DFT results

hexagonal CrNb$_{3}$S$_{6}$ (P6$_{3}$22), spins antiparallel between neighbouring (0001) planes by DFT-PBE (remark: doubtful: it includes the strain energy of another functional's geometry) -> energy referenced to the state obtained from a ferromagnetic (FM) initial guess 41.33 meV per Cr atom
inverse trirutile Cr2WO6 (P42/mnm), spins alternating (100) planes by RPBE (remark: doubtful: it includes the strain energy of another functional's geometry) -> energy referenced to the state obtained from a ferromagnetic (FM) initial guess 27.86 meV per Cr atom
NiAs-type chromium(II) telluride (P6$_{3}$/mmc), spin-restricted by PW91 (remark: doubtful: it includes the strain energy of another functional's geometry) -> energy referenced to the state obtained from a ferromagnetic (FM) initial guess 482.4 meV per Cr atom
rhombohedral chromic fluoride (CrF$_{3}$) (R$\bar{3}$c), spin-restricted by DFT-PBEsol -> energy referenced to the state obtained from a ferromagnetic (FM) initial guess 1492 meV per Cr atom
orthorhombic chromium thiobromide (CrSBr) (Pmmn), spin-restricted by rev-vdW-DF2 -> energy referenced to the state obtained from a ferromagnetic (FM) initial guess 888.8 meV per Cr atom
CuAl2-type chromium diantimonide (I4/mcm), spins antiparallel between neighbouring (100) planes by WC (remark: doubtful: it includes the strain energy of another functional's geometry) -> energy referenced to the state obtained from a ferromagnetic (FM) initial guess 56.57 meV per Cr atom
cubic MgCdCr$_{4}$Se$_{8}$ (F$\bar{4}$3m), spin-restricted by PBEsol+U (remark: doubtful: it includes the strain energy of another functional's geometry) -> energy referenced to the state obtained from a ferromagnetic (FM) initial guess 2525 meV per Cr atom
AgCrS2 (R3m), no spin by AM05 (remark: doubtful: it includes the strain energy of another functional's geometry) -> energy referenced to the state obtained from a ferromagnetic (FM) initial guess 495.6 meV per Cr atom
tetragonal BaCaCr$_{2}$O$_{6}$ (P4/mmm), spins antiparallel between neighbouring (001) planes by r²SCAN+rVV10 (remark: doubtful: it includes the strain energy of another functional's geometry) -> energy referenced to the state obtained from a ferromagnetic (FM) initial guess -31.53 meV per Cr atom
monoclinic dichromium pentafluoride (Cr$_{2}$F$_{5}$) (C2/c), spin-restricted by DFT-PBE -> energy referenced to the state obtained from a ferromagnetic (FM) initial guess 1933 meV per Cr atom
CrO2 (Pnma), spins alternating (010) planes by DFT-PBE (remark: doubtful: it includes the strain energy of another functional's geometry) -> energy referenced to the state obtained from a ferromagnetic (FM) initial guess 219.0 meV per Cr atom
cubic spinel cadmium dichromium tetraoxide, spins antiparallel between neighbouring (001) planes by PBE+U (remark: doubtful: it includes the strain energy of another functional's geometry) -> energy referenced to the state obtained from a ferromagnetic (FM) initial guess 2.98 meV per Cr atom
cadmium thiochromite thiospinel, spins antiparallel between neighbouring (001) planes by LAK (remark: doubtful: it includes the strain energy of another functional's geometry) -> energy referenced to the state obtained from a ferromagnetic (FM) initial guess 41.95 meV per Cr atom
tetragonal CaCrF$_{4}$ (I4/mcm), spin-restricted by DFT-r2SCAN (remark: doubtful: it includes the strain energy of another functional's geometry) -> energy referenced to the state obtained from a ferromagnetic (FM) initial guess 3630 meV per Cr atom
KNaCr2Se4 (C2/m), no spin by DFT-PBEsol -> energy referenced to the state obtained from a ferromagnetic (FM) initial guess 836.7 meV per Cr atom